Simulation summary

Q: What does transition-state theory on ωB97M-V//r2SCAN+rVV10 with a CCSD(T) cluster correction give for the reaction O-SiMe3* + N2O → O-SiMe2(OMe)* + N2 (oxidant's insertion; following O-H* + SiMe3(NMe2) → O-SiMe3* + HNMe2; the grafted Si is bonded to one O of the surface) on α-cristobalite SiO2(101) with 4.9 single silanols per nm² (1.63 nm² cell) (remark: not checked against measurements)?
A: The common logarithm of the rate constant in s⁻¹ for the adsorbed reactant to cross the barrier at 300 °C is -12.1 and the common logarithm of the rate constant in s⁻¹ for the adsorbed reactant to cross the barrier at 400 °C is -8.5.

Task: estimate the transition-state theory on HSE06-D3(BJ)//r2SCAN+rVV10 result for the reaction Si2H6(g) + Cl* → SiH3* + SiH3Cl(g) (exchange with a surface group; the two bonds swap partners) at a surface Ge atom next to Si on Cl-terminated Si(001)-(2×1) (2.36 nm² surface cell) (remark: not checked against measurements).
Answer: common logarithm of the rate constant in s⁻¹ for the adsorbed reactant to cross the barrier at 800 °C 0.9

Task: estimate the transition-state theory on ωB97M-V//r2SCAN+rVV10 result for the reaction SiHCl(g) + H* → SiH2Cl* (insertion in a surface bond) at a surface Si atom at a step's edge on H/Si(001)-(2×1) with unrebonded SB-type steps (4.73 nm² surface cell) (remark: not checked against measurements).
Answer: common logarithm of the rate constant in s⁻¹ for the adsorbed reactant to cross the barrier at 800 °C 11.3 and common logarithm of the rate constant in s⁻¹ for the adsorbed reactant to cross the barrier at 1000 °C 11.5

Task: estimate the transition-state theory on ωB97M-V//r2SCAN+rVV10 result for the reaction N-H* + ZnEt2 → N-ZnEt* + C2H6 (first ligand exchange) on β-Si3N4(0001) surface with 6.0 NH2/nm² and 6.0 NH/nm² (1.50 nm² surface cell) (remark: r2SCAN+rVV10 missed its lab check on barriers).
Answer: common logarithm of the rate constant in s⁻¹ for the adsorbed reactant to cross the barrier at 300 °C 0.8 and common logarithm of the rate constant in s⁻¹ for the adsorbed reactant to cross the barrier at 400 °C 2.5